Calculated properties

Crystal  System  Theory  Remark  Result
a single Pb adatom on Pt(111)  -  r2SCAN+rVV10  this method missed its lab check on metal adatoms; the program warned about an electronic state  atomic adsorption energy with respect to the isolated atom (negative means binding) -5.069 eV
an O vacancy with added NH near the interface of amorphous Al2O3 on amorphous SiO2  0.6 Å into the amorphous Al2O3 from interface 1  TASK  one site in one model; the glass itself may hold the carrier; the same calculation in HSE06 missed its lab check  +1/0 CTL referenced to the VBM of amorphous Al<sub>2</sub>O<sub>3</sub> 0.44 eV
AlH<sub>2</sub> on Al-terminated NiAl(100)  -  rev-vdW-DF2  this method missed its lab check  E<sub>f</sub> relative to Al(s) and H<sub>2</sub>(g) -0.99 eV
amorphous Ga-Zn-O with Ga:Zn = 1:2  O atom (bonded to 1 Ga and 2 Zn; 3.43 Å from the defect) at interstitial H (charge -1; as H on metal; nearest metals Zn at 1.7 Å, Ga at 1.8 Å, Ga at 2.7 Å, Zn at 2.8 Å and Zn at 3.0 Å)  r2SCAN meta-GGA  such values missed their lab check; a learned potential made the glass; usually not the lowest form at this charge; includes a lasting rearrangement of the glass; the sign means little, as η is near 1  C_Q(¹⁷O) 2.87 MHz; η<sub>Q</sub> 0.93